First-principles data

Compound & Case & Method & Remark & Result \\
\hline
near-interface Si dangling bond (three Si–C back bonds) in SiO$_2$/4H-SiC(1$\bar{1}$00) after H addition & 0.4 Å into the 4H-SiC from interface 2 & DFT-r2SCAN & one site in one model; a lower structure may be missing; the same calculation in HSE06 missed its lab check & passivation reaction energy E$_r$ w.r.t. H$_2$ molecules, with the Fermi energy at the centre of the 4H-SiC band gap (negative values exothermic) -0.82 eV \\
Al on Ga's site with added H near the interface of amorphous SiO2 on amorphous InGaZnO4 & 2.6 Å into the amorphous InGaZnO4 from interface 1 & DFT-r2SCAN & one site in one model; not checked against measurements & ΔE of the passivation reaction with H$_2$ molecules as reference, E$_F$ = midgap of a-InGaZnO$_4$ (ΔE < 0 exothermic) -1.70 eV \\